First-principles data

Within GGA-PBEsol, MgTi3Fe4 [R-3m, no. 166] is found to have a N(E) within ~0.2 eV of EF of 0.902 states/eV per atom, a spin polarisation in the vicinity of the Fermi level of -55.99 % and a maximum atom-resolved spin moment of 0.579 Bohr magnetons.
Ca2HfBiO6 [R3, no. 146] was studied in WC, where its N(E) within ~0.2 eV of EF equals 0.370 states/eV per atom.